DFT-r2SCAN predicts that Ta5W3 in Im-3m has a lattice parameter a of 6.490 Å, a calculated density of 17.69 g/cm³ and a mean NN distance of 2.810 Å. PBEsol+D3 gives Al2 Ga3 P4 Sb1 in #8 (remark: doubtful: it includes the strain energy of another functional's geometry) a formation energy of -0.37 eV/atom.